formula; symmetry; system; theory; remark; result
aminated monoclinic HfO2(001), with 3.8 bridging NH2 and 3.8 bridging OH per nm²; -; "surface N atom (bonded to 2 H and Hf, and to Si of the adsorbate; donating an H bond to O; 0.6 Å above the adsorbate-free surface's top heavy atom) beside reacted SiMe3Cl (split into C3H9Si (on N) and Cl (on Hf)), coverage 0.95 per nm²"; r2SCAN on r2SCAN+rVV10 geometries; "the surface is metastable, as it has a lower form; other products may be lower"; "Bader charge of N (ground state) -1.66 e; Bader charge of N (with the core hole, counting its charge) -1.48 e"
β-Si3N4(0001) with 6.0 NH2 and 6.0 NH per nm²; -; "surface N atom (bonded to H and Si, and to Hf of the adsorbate; 0.1 Å above the adsorbate-free surface's top heavy atom; one of 2 alike) beside the adsorbed product of the step N-H* + N-Hf(NMe2)3* → (N)2Hf(NMe2)2* + HNMe2 (earlier: Hf(NMe2)4 binds at N-H and loses NMe2 as HNMe2), coverage 0.67 per nm²"; r2SCAN on r2SCAN+rVV10 geometries; the product may have lower forms; "Bader charge of N (ground state) -1.79 e; Bader charge of N (with the core hole, counting its charge) -1.47 e"
(101)-oriented α-cristobalite SiO2 with a single-silanol surface concentration of 4.9 × 10¹⁴ cm⁻²; -; "N atom (in C8H22HfN3; bonded to 2 H and Hf; accepting an H bond from O) of the adsorbed product of the step O-Hf(NEt2)3* + NH3 → O-Hf(NH2)(NEt2)2* + HNEt2 (earlier: Hf(NEt2)4 binds at O-H and loses NEt2 as HNEt2), surface coverage 0.61 nm⁻²"; r2SCAN on r2SCAN+rVV10 geometries; the product may have lower forms; "Bader charge of N (ground state) -1.41 e; Bader charge of N (with the core hole, counting its charge) -1.27 e; adsorbate's gain of Bader electrons with the core hole (which overstates the charge transfer) 0.15"
AlN; -; B–H complex (B_Al–H_i), net charge -1 e; r2SCAN; -; "Bader charge of N (mean over 3 atoms 1.8 Å from the defect's centre) -2.31 e; Bader charge of Al (mean over 2 atoms 2.1 Å from the defect's centre) 2.40 e; Bader charge of Al (mean over 2 atoms 2.6 Å from the defect's centre) 2.39 e; Bader charge of N (mean over 3 atoms 2.6 Å from the defect's centre) -2.38 e; Bader charge of Al (one atom 3.1 Å from the defect's centre) 2.40 e; Bader charge of Al (mean over 2 atoms 3.3 Å from the defect's centre) 2.40 e"
GaN; -; Cl atom occupying a N lattice site (Cl_N), charge +2, atom: N with 4 Ga at 1.89 to 1.97 Å, 3.3 Å from the defect; r2SCAN; -; "Bader charge of N (ground state) -1.60 e; change in the Bader charge of N (from the perfect crystal) 0.01 e"
amorphous Al2O3 with 7.2 OH per nm²; -; N atom (bonded to 2 C and Si, and to Al of the surface) of intact adsorbed SiMe3(NMe2), coverage 0.90 per nm²; r2SCAN on r2SCAN+rVV10 geometries; "one small patch, and a learned potential made the glass; the surface is metastable, as it has a lower form"; "Bader charge of N (ground state) -1.53 e; Bader charge of N (with the core hole, counting its charge) -1.33 e; adsorbate's gain of Bader electrons with the core hole (which overstates the charge transfer) 0.12"
Si2N2O; Cmc21; F on O's site next to P on Si's site, charge -2; r2SCAN; -; Bader charge of N (one atom 4.4 Å from the defect's centre) -2.31 e
monoclinic HfO2(010) between TiN(001) electrodes with 3.7 more O per nm²; -; "N atom (bonded to 5 Ti at 2.03 to 2.22 Å; in the electrode's outer plane) in a stack"; r2SCAN; one small model of the interface; Bader charge of N (ground state) -1.68 e
bare Ru(0001); -; N atom (bonded to O, and to 3 Ru of the surface) of intact adsorbed NO, coverage 0.99 per nm²; r2SCAN on r2SCAN+rVV10 geometries; -; "Bader charge of N (ground state) -0.19 e; Bader charge of N (with the core hole, counting its charge) -0.50 e; adsorbate's gain of Bader electrons with the core hole (which overstates the charge transfer) 1.06"